Within r²SCAN+rVV10+SOC, Ni_Hf in free-standing monolayer 1T-HfS2 (remark: such values missed their lab check) is found to have a charge-state transition level (0/−) referenced to the VBM of 0.72 eV, a charge-state transition level (0/−) under the CBM of 0.84 eV, an ε(0/-1) − E_vac of -5.92 eV, a charge-state transition level (−/2−) referenced to the VBM of 1.19 eV, a charge-state transition level (−/2−) under the CBM of 0.38 eV and an ε(-1/-2) − E_vac of -5.46 eV.

Within DFT (r2SCAN), interstitial W in wurtzite GaN (P63mc) (net spin 0 μB at charge +6 and 1 μB at charge +5, in a metastable form at charge +5) (remark: the same atoms are lower as another defect; an unsure charge correction; one charge would lose its carrier to a band; this method missed its lab check) is found to have a charge-state transition level (6+/5+) referenced to the VBM of -0.13 eV and a charge-state transition level (6+/5+) under the CBM of 2.49 eV.

Within hybrid DFT (HSE06), the N-Ti pair (N_O–Ti_Hf) in HfO2 (No. 29) (most stable configuration of each charge state) (remark: its two charges lie on unlike sites or axes; not checked against measurements) is found to have a charge-state transition level (+/−) referenced to the VBM of 2.13 eV, a pressure dependence of the (+1/-1) level above E_V, d(E_T − E_V)/dP of 0 meV/GPa and a pressure coefficient of the (+1/-1) transition level relative to the conduction band, as depth below the CBM of 9 meV/GPa.

Ca on Si's site in Si2ON2 (Cmc21) was studied in hybrid DFT (HSE06) (remark: the host's gap may be too narrow), where its charge-state transition level (−/2−) referenced to the VBM equals 2.29 eV and its charge-state transition level (−/2−) under the CBM equals 4.31 eV.

An As dopant on a S site (As_S) in zinc-blende CdS was studied in hybrid DFT (HSE06) (remark: not checked against measurements), where its charge-state transition level (3+/+) referenced to the VBM equals 0.42 eV, its charge-state transition level (3+/+) under the CBM equals 1.69 eV, its charge-state transition level (+/0) referenced to the VBM equals 0.59 eV, its charge-state transition level (+/0) under the CBM equals 1.52 eV, its charge-state transition level (0/−) referenced to the VBM equals 1.01 eV and its charge-state transition level (0/−) under the CBM equals 1.10 eV. Experiment gives CdS (P63mc) a defect level above the valence band of 1000 meV (for As, acceptor, anion site) and a defect level above the valence band of 0.75 eV (for As, acceptor).

Within dielectric-dependent range-separated hybrid r²SCAN, boron on the nitrogen site in freestanding monolayer h-BN (remark: such values missed their lab check) is found to have a charge-state transition level (+/0) referenced to the VBM of 1.04 eV, an ε(+1/0) − E_vac of -6.81 eV, a charge-state transition level (0/−) referenced to the VBM of 4.92 eV and an ε(0/-1) − E_vac of -2.92 eV.

The Cl interstitial (Cl_i) in sapphire (Al2O3) was studied in DD-RSH-CAM (remark: a lower state may be missing; the guest may have taken a host atom's site; the host's gap may be too wide; this method missed its lab check), where its charge-state transition level (3+/+) referenced to the VBM equals 2.70 eV, its charge-state transition level (3+/+) under the CBM equals 7.28 eV, its charge-state transition level (+/−) referenced to the VBM equals 5.29 eV and its charge-state transition level (+/−) under the CBM equals 4.69 eV.

Within G0W0@r²SCAN + r²SCAN relaxation energies, the Cl interstitial (Cl_i) in alpha-AlF3 (No. 167) (remark: a lower state may be missing; the host's gap may be too narrow; the guest may have taken a host atom's site; not converged with the cell's size; not checked against measurements) is found to have a charge-state transition level (0/−) referenced to the VBM of 6.94 eV.

Within HISS, the Hf-vacancy pair (Hf_In–Va_O) in InGaZnO4 (No. 10) (ordered cation sublattice, sites In(6 O, d̄ = 2.19 Å) and O(3 In + 1 Zn, d̄ = 2.12 Å), M = 1 μB at q = +2 and 0 μB at q = +1, metastable state for q = +2) (remark: one charge is never the lowest (negative U); the pair isn't bound at some charges; this method missed its lab check) is found to have a charge-state transition level (2+/+) referenced to the VBM of 2.91 eV and a charge-state transition level (2+/+) under the CBM of 1.14 eV.

W_Zr in free-standing monolayer 1T-ZrS2 was studied in hybrid DFT (HSE06) (remark: such values missed their lab check), where its charge-state transition level (0/−) referenced to the VBM equals 1.48 eV, its charge-state transition level (0/−) under the CBM equals 0.57 eV and its ε(0/-1) − E_vac equals -5.63 eV.

Within r²SCAN with HSE06 band edges, Sc on Zr's site in ZrO2 (Pca21) (remark: less sure for a partly filled d or f shell; the host's gap may be too narrow; this method missed its lab check) is found to have a charge-state transition level (+/−) referenced to the VBM of 0.94 eV and a charge-state transition level (+/−) under the CBM of 4.56 eV.

The N-vacancy pair (N_O–Va_O) in cassiterite (SnO2) (most stable configuration of each charge state) was studied in DD-r²SCAN (remark: not checked against measurements), where its charge-state transition level (2+/+) referenced to the VBM equals 2.08 eV, its pressure dependence of the (+2/+1) level above E_V, d(E_T − E_V)/dP equals -5 meV/GPa and its pressure coefficient of the (+2/+1) transition level relative to the conduction band, as depth below the CBM equals 59 meV/GPa.

an adatom of F on free-standing monolayer 2H-WS2 was studied in rev-vdW-DF2 (remark: such values missed their lab check), where its charge-state transition level (+/0) referenced to the VBM equals 0.24 eV, its charge-state transition level (+/0) under the CBM equals 1.63 eV, its ε(+1/0) − E_vac equals -5.69 eV, its charge-state transition level (0/−) referenced to the VBM equals 0.86 eV, its charge-state transition level (0/−) under the CBM equals 1.00 eV and its ε(0/-1) − E_vac equals -5.07 eV.

Within dielectric-dependent range-separated hybrid r²SCAN, P on In's site in free-standing monolayer InSe (remark: such values missed their lab check) is found to have a charge-state transition level (2+/+) referenced to the VBM of 0.77 eV, a charge-state transition level (2+/+) under the CBM of 2.41 eV, an ε(+2/+1) − E_vac of -6.18 eV, a charge-state transition level (+/0) referenced to the VBM of 1.01 eV, a charge-state transition level (+/0) under the CBM of 2.16 eV and an ε(+1/0) − E_vac of -5.93 eV.

A Ge dopant on a Hf site (Ge_Hf) in HfZrO4 (No. 7) (ordered alloy, lowest-energy configuration for each charge state) was studied in DFT (r2SCAN) (remark: not checked against measurements), where its charge-state transition level (+/0) referenced to the VBM equals 0.05 eV, its pressure dependence of the (+1/0) level above E_V, d(E_T − E_V)/dP equals -4 meV/GPa and its pressure coefficient of the (+1/0) transition level relative to the conduction band, as depth below the CBM equals 17 meV/GPa.

Within r²SCAN with HSE06 band edges, a Pt dopant on a Si site (Pt_Si) in alpha-quartz SiO2 (remark: spin-orbit coupling matters here, and is left out; less sure for a partly filled d or f shell; the host's gap may be too narrow) is found to have a charge-state transition level (+/0) referenced to the VBM of 1.71 eV, a charge-state transition level (+/0) under the CBM of 6.08 eV, a charge-state transition level (0/−) referenced to the VBM of 3.72 eV, a charge-state transition level (0/−) under the CBM of 4.07 eV, a charge-state transition level (−/2−) referenced to the VBM of 5.51 eV and a charge-state transition level (−/2−) under the CBM of 2.28 eV.

A P dopant on a Si site (P_Si) in C40 MoSi2 was studied in HSE06 + a hydrogenic model with r²SCAN's band mass (remark: an unsure finite-size correction; this method missed its lab check), where its charge-state transition level (+/0) referenced to the VBM equals 0.54 eV and its charge-state transition level (+/0) under the CBM equals 0.00 eV.

Within DD-RSH-CAM, the N interstitial (N_i) in MgAl2O4 spinel (No. 227) (remark: a lower state may be missing; the host's gap may be too wide; this method missed its lab check) is found to have a charge-state transition level (3+/+) referenced to the VBM of 2.88 eV, a charge-state transition level (3+/+) under the CBM of 6.35 eV, a charge-state transition level (+/0) referenced to the VBM of 4.21 eV, a charge-state transition level (+/0) under the CBM of 5.02 eV, a charge-state transition level (0/−) referenced to the VBM of 5.29 eV and a charge-state transition level (0/−) under the CBM of 3.95 eV.

Tc on Ga's site in beta-Ga2O3 (on the Ga site with 4 O neighbours at a mean 1.84 Å, net spin 1 μB at charge +3 and 2 μB at charge +2, in a metastable form at charge +2) was studied in HISS (remark: this method missed its lab check), where its charge-state transition level (3+/2+) referenced to the VBM equals 1.33 eV and its charge-state transition level (3+/2+) under the CBM equals 4.06 eV.

Within r²SCAN+rVV10+SOC, N_Se in free-standing monolayer 1T-PtSe2 (remark: such values missed their lab check) is found to have a charge-state transition level (+/0) referenced to the VBM of -0.47 eV, a charge-state transition level (+/0) under the CBM of 1.86 eV, an ε(+1/0) − E_vac of -6.22 eV, a charge-state transition level (0/−) referenced to the VBM of 1.39 eV, a charge-state transition level (0/−) under the CBM of 0.00 eV and an ε(0/-1) − E_vac of -4.36 eV.

Within r²SCAN+rVV10, a vacancy on an outer site of N in free-standing monolayer MoSi2N4 (remark: such values missed their lab check) is found to have a charge-state transition level (+/0) referenced to the VBM of 0.29 eV, a charge-state transition level (+/0) under the CBM of 1.61 eV, an ε(+1/0) − E_vac of -5.18 eV, a charge-state transition level (0/−) referenced to the VBM of 1.34 eV, a charge-state transition level (0/−) under the CBM of 0.57 eV and an ε(0/-1) − E_vac of -4.13 eV.

Interstitial Ir in β-Si3N4 (P63/m) (net spin 0 μB at charge -1 and 1 μB at charge -2) was studied in hybrid DFT (HSE06) (remark: one charge is never the lowest (negative U)), where its charge-state transition level (−/2−) referenced to the VBM equals 4.95 eV and its charge-state transition level (−/2−) under the CBM equals 0.81 eV.

Within DFT (r2SCAN), the N-vacancy pair (N_O–Va_In) in bixbyite In2O3 (most stable configuration of each charge state) (remark: its two charges lie on unlike sites or axes; not checked against measurements) is found to have a charge-state transition level (2+/0) referenced to the VBM of 1.54 eV, a pressure dependence of the (+2/0) level above E_V, d(E_T − E_V)/dP of -5 meV/GPa and a pressure coefficient of the (+2/0) transition level relative to the conduction band, as depth below the CBM of 39 meV/GPa.

Within PBEsol on r²SCAN geometries, an extra Ru atom in amorphous Ga2O3 (mean over cells' lowest sites) (remark: not checked against measurements; a learned potential made the glass) is found to have a charge-state transition level (4+/3+) referenced to the VBM of 0.44 eV.